DFT results

Ba<sub>2</sub>P<sub>7</sub>Cl (space group P2<sub>1</sub>/m), (102) surface / r2SCAN / E<sub>surf</sub> 0.30 J/m^2
USr<sub>2</sub>BaN<sub>4</sub> (space group Fmm2), (101) surface / r2SCAN (remark: may be polar) / E<sub>surf</sub> 0.76 J/m^2